Calculated properties

| compound | space group | case | method | remark | result |
|---|---|---|---|---|---|
| gas-phase ligand-exchange reaction MoH(O)2F + SiH4 → MoH2(O)2 + SiH3F | - | - | transition-state theory with Eckart tunneling on r2SCAN-D4//ωB97X-D3(BJ) | not checked against measurements | log10 of the rate constant in cm³ molecule⁻¹ s⁻¹ (100 °C, high-pressure limit) -22.4; log10 of the rate constant in cm³ molecule⁻¹ s⁻¹ (200 °C, high-pressure limit) -20.5; log10 of the rate constant in cm³ molecule⁻¹ s⁻¹ (300 °C, high-pressure limit) -19.2; log10 of the rate constant in cm³ molecule⁻¹ s⁻¹ (400 °C, high-pressure limit) -18.3 |
| alpha-quartz SiO2 | - | N-for-O substitution neighboring a Ga-for-Si substitution, most stable geometry for each charge state | r2SCAN meta-GGA | the supercell may bias an open shell's anisotropy; not checked against measurements | slope of the formation energy with tensile biaxial strain in the (001) plane (charge -1, Fermi level at the valence band top) -61 meV/%; slope of the formation energy with tensile strain under uniaxial stress along [100] (charge -1, Fermi level at the valence band top, minimum over orientations) -45 meV/%; slope of the formation energy with tensile strain under uniaxial stress along [100] (charge -1, Fermi level at the valence band top, maximum over orientations) -6 meV/% |
| tetragonal SrTiO3 | - | Zn-for-Ti substitution, spin-polarized, total moment 1 μB at charge state -1 and 0 μB at charge state -2 | DD-r2SCAN | one charge is never the lowest (negative U); depends on the cell's size; may include a distortion of the host itself; such values missed their lab check | effective phonon energy (charge -1, along the -1/-2 configuration coordinate) 25 meV; relaxation energy (charge -2, from the geometry of charge -1) 1.42 eV; Huang Rhys factor (charge -2, from the geometry of charge -1) 45; effective phonon energy (charge -2, along the -1/-2 configuration coordinate) 27 meV; emission width at 0 K (electron capture at charge -1) 0.57 eV |
| N in-diffusion at the Si/Ti-terminated C54-TiSi2(131) surface | - | axes a < b < c, the most weakly bound atom of an adsorbed layer of 9.5 N atoms/nm² (7 per cell), with the others left on the surface, from its most stable site up to 2.15 Å deep to that 2.15 to 4.3 Å deep | rev-vdW-DF2 | not checked against measurements; the layer reconstructs the surface, and other reconstructions may be lower | overall barrier (without zero-point energy) 1.93 eV; zero-point correction to the barrier -0.02 eV; rate prefactor (300 °C) 7.2e+12 s⁻¹ |
| reactant complex of the gas-phase ligand exchange Rh(EtCp)(cod) + AlCl3 → Rh(cod)Cl + Al(EtCp)Cl2 | - | singlet; cod: 1,5-cyclooctadiene | ωB97X-D3(BJ) | - | Al-C distance (bond that the reaction forms) 2.14 Å; Al-C Mayer bond order (bond that the reaction forms) 0.61 |
| TiAl3 | I4/mmm | V migration by the vacancy mechanism, starting from V on Al's site and a vacancy of Al, whose lowest pair has V moved to Ti's site | optB86b-vdW on r2SCAN geometries | not checked against measurements; a lower, disordered structure isn't counted; an upper bound; activation energies built on it missed their lab check | migration barrier (within the (001) plane) 1.17 eV; upper bound on the migration barrier (in all three dimensions) 1.47 eV; top of the highest hop in which the guest moves (above the lowest guest-vacancy pair) 0.89 eV |
| RuTi | Pm-3m | Y on Ru's site | PBEsol on r2SCAN geometries | not checked against measurements; may not be converged with the cell's size | solution energy (against bulk Y and bulk Ru) 4.20 eV |
| InP(110) surface without adsorbates | - | reaction Sb2(g) → Sb2* (adsorption of a growth species), slab model with a 1.47 nm² lateral cell | rev-vdW-DF2//r2SCAN+rVV10 | not checked against measurements | adsorption energy (negative if bound) -1.68 eV |
| GaF3(01-12) surface at its five-coordinated site | - | reaction Ga(Me2amd)2* + F* + H(Me2amd)(g) → Ga(Me2amd)3* + HF(g) (Me2amd = N,N'-dimethylacetamidinate) at a top Ga atom (originally bonded to 5 F), periodic surface cell, 2.01 nm² in area | RPBE//r2SCAN+rVV10 | not checked against measurements; a state may be metastable | reaction energy of the ligand's uptake 1.69 eV |
| a free-standing (-111) film of 6 cation layers cut from monoclinic (P21/c) ZrO2 | - | 2×1 cell, bare, doped with 2 Al for Zr and 1 O vacancy per 89 Å² cell, dopants in the second cation layer | r2SCAN on r2SCAN+rVV10 geometries | the same calculation in r2SCAN+rVV10 missed its lab check | segregation energy from the film's middle (negative if favorable) -0.171 eV per Al |
| formation of Ta(CH3O)4(HCHO) and NH3 from Ta(CH3O)5 and NH2 via gas-phase abstraction | - | - | transition-state theory with Eckart tunneling on ωB97M-V//ωB97X-D3(BJ) | not checked against measurements; overstated, as the saddle lies below the reactants | log10 of the reaction probability per collision (100 °C, high-pressure limit) -1.8; log10 of the reaction probability per collision (200 °C, high-pressure limit) -2.5; log10 of the reaction probability per collision (300 °C, high-pressure limit) -2.9; log10 of the reaction probability per collision (400 °C, high-pressure limit) -3.1 |
| F⁻ attack on the Si-N bond of SiF2-NH in the SiF2NH(SiH2NH)3 ring, a silicon nitride cluster model, in water | - | associative pathway, 3 additional explicit waters, etchant concentration 1 mol/L | ωB97M-V/C-PCM//B3LYP-D4 | this method missed its lab check | Gibbs energy of the third transition state relative to the separated reactants (Si-F forms, 25 °C) 55.8 kJ/mol; Gibbs energy of the fourth intermediate relative to the separated reactants (adduct, 25 °C) 1.7 kJ/mol; Gibbs energy of the fourth transition state relative to the separated reactants (Si-N breaks, 25 °C) 14.0 kJ/mol; Gibbs energy of the product complex relative to the separated reactants (25 °C) -36.9 kJ/mol |
| splitting of chemisorbed PH2 into adsorbed PH and a hydrogen adatom on Si-terminated Mo5Si3(110) | - | - | optB88-vdW//rev-vdW-DF2 | not checked against measurements | reaction energy (each species adsorbed separately) 0.12 eV |
| non-crystalline In-Zn oxide of metal composition In:Zn = 5:1 | - | O atom (bonded to 3 In and 1 Zn; 3.14 Å from the defect) at interstitial H (charge +1; as a hydroxyl; nearest metals Zn at 2.4 Å, In at 2.6 Å, In at 2.7 Å, In at 2.8 Å and Zn at 2.8 Å) | r2SCAN meta-GGA | such values missed their lab check; a learned potential made the glass | quadrupole coupling C_Q of ¹⁷O 2.36 MHz; field-gradient asymmetry η 0.15 |
| zircon (ZrSiO4) | - | P-for-Si substitution, charge 0, spin 1/2, about Cs symmetry, nucleus: O with 1 Si at 1.63 Å and 2 Zr at 2.09 to 2.33 Å, 2.33 Å from the atom with the most spin | DD-PBE0 on HSE06 geometries | this charge is never the stable one | isotropic ¹⁷O hyperfine coupling a 1.32 MHz; axial ¹⁷O hyperfine coupling b (A∥ = a + 2b) -0.66 MHz; quadrupole coupling eQVzz/h of ¹⁷O -3.12 MHz; net spin on the atom (in its Voronoi cell) 0.010 electrons |
| GaN(0001), with OH on three in four of the top Ga atoms and H2O on the rest | - | reaction O-H* + WF6 → O-WF5* + HF (first ligand exchange), slab model with a 1.05 nm² lateral cell | transition-state theory on HSE06-D3(BJ)//r2SCAN+rVV10 | r2SCAN+rVV10 missed its lab check on barriers; a higher saddle may lie on the way; other bonds change too; the polar slab has an unscreened field | log10 of the rate constant of crossing the barrier in s⁻¹ (from the adsorbed state, 100 °C) -0.1; log10 of the rate constant of crossing the barrier in s⁻¹ (from the adsorbed state, 200 °C) 2.9; log10 of the rate constant of crossing the barrier in s⁻¹ (from the adsorbed state, 300 °C) 4.9; log10 of the rate constant of crossing the barrier in s⁻¹ (from the adsorbed state, 400 °C) 6.2 |
| Al1 Ni1 | Pm-3m, cubic | free-standing (110) slab, 5.06 nm thick,, 25-layer slab at 300 K, current in the [001] direction, from site projections within atomic spheres | r2SCAN meta-GGA | - | share of the ballistic conductance (layer 7 from the top, Al/Ni) 3.9 %; share of the ballistic conductance (layer 8 from the top, Al/Ni) 3.9 %; share of the ballistic conductance (layer 9 from the top, Al/Ni) 3.9 %; share of the ballistic conductance (layer 10 from the top, Al/Ni) 3.9 %; share of the ballistic conductance (layer 11 from the top, Al/Ni) 3.9 %; share of the ballistic conductance (layer 12 from the top, Al/Ni) 3.9 % |
| the gas-phase ligand exchange WOCl4 + In(CH3)3 → WO(CH3)Cl3 + In(CH3)2Cl | - | - | ωB97M-V//ωB97X-D3(BJ) | - | Eckart tunneling factor at the highest transition state (100 °C) 1; Eckart tunneling factor at the highest transition state (200 °C) 1; Eckart tunneling factor at the highest transition state (300 °C) 1; Eckart tunneling factor at the highest transition state (400 °C) 1 |
| bare monoclinic ZrO2(-111) | - | Al atom (bonded to 3 Cl, and to O of the surface) of intact adsorbed AlCl3, coverage 0.75 per nm² | PBEsol ΔSCF on r2SCAN+rVV10 geometries | not checked against measurements; at best metastable, as a reacted form is lower | core-level Al 2p3/2 binding-energy shift (relative to Al bonded to 3 Cl in gaseous AlCl3) -2.90 eV |
| Zr(CH3)Br3 on Al-terminated D0₂₃-ZrAl3(110) | - | - | RPBE//rev-vdW-DF2 | the same calculation in rev-vdW-DF2 missed its lab check | formation energy (against Zr(s), HBr(g), CH4(g) and H2(g)) -4.56 eV |
| reaction chd* → cyclo[CH2CHCHCHCHCH]* + H* on Ru(0001) precovered with 1.9 (MeCp) per nm² | - | 1.59 nm² cell, chd: 1,3-cyclohexadiene | harmonic transition-state theory on rev-vdW-DF2 | this method missed its lab check on clean surfaces' barriers; may be too fast, as any rise to the separated fragments isn't counted | log10 of the forward rate constant in s⁻¹ (200 °C) 12.0; log10 of the forward rate constant in s⁻¹ (300 °C) 12.2; log10 of the forward rate constant in s⁻¹ (400 °C) 12.3 |
| breaking of the Sc-O bond by HCl(aq) in scandium silicate modeled as the cluster Sc(OH)2(H2O)-OSi(OH)3 | - | 3 more waters included explicitly, 1 mol dm⁻³ etchant with its components already associated, metal first takes up the new ligand | ωB97M-V/SMD//B3LYP-D4 | this method missed its lab check; includes the metal's uptake of water; the metal may hold too few waters; forms with a further bridge, which can be much lower, were left out | Gibbs energy of the product complex relative to the separated reactants (25 °C) -77.2 kJ/mol |
| As1 Ga1 | - | Bi-for-Ga substitution, most stable geometry for each charge state | HSE06 hybrid DFT | - | relaxation volume (charge +2, Fermi level at the valence band top) 20.8 Å³; relaxation volume (charge +2, Fermi level at the conduction band bottom) 58.3 Å³; slope of the formation energy with tensile biaxial strain in the (001) plane (charge +2, Fermi level at the valence band top) -108 meV/%; slope of the formation energy with tensile strain under uniaxial stress along [110] (charge +2, Fermi level at the valence band top) -53 meV/% |
| α-Al2O3 | R-3c | Bi on Al's site, charge +1, spin 1/2, about C3 symmetry, nucleus: Al with 6 O at 1.80 to 1.98 Å, 2.96 Å from the atom with the most spin, mean of 3 alike | DD-PBE0 on HSE06 geometries | - | quadrupole coupling eQVzz/h of ²⁷Al -3.71 MHz; net spin on the atom (in its Voronoi cell) -0.002 electrons |